First-principles data

With PBE+D3, we obtain for the Pb_Ga defect in GaAlSbBi [P3m1] (biaxially strained by +0.75% in the ordered crystal's own (0001) plane, 1 out of 9) (remark: doubtful: it includes the strain energy of another functional's geometry) a substitutional energy of 0.65 eV.